Computed values

Compound	Space group	System	Theory	Result
MgZn3Se4	P-43m	substitutional Ga on the Zn site, ordered phase of the alloy	r²SCAN	Bader charge on Ga for defect charge state q = +1 1.13 e
fivefold-coordinated site on GaF3(01-12)	-	top Ga atom (originally bonded to 5 F) carrying 1 OiPr (the surface has 1 F fewer), 2.01 nm^2 surface supercell	r2SCAN+rVV10	Bader partial charge on the gallium atom 2.17 e; Σq_Bader over the ligands -0.53 e; Δz(Ga), outward positive 0.07 Å; shortest bond length between the Ga atom and the surface 1.84 Å; number of remaining Ga–surface bonds 4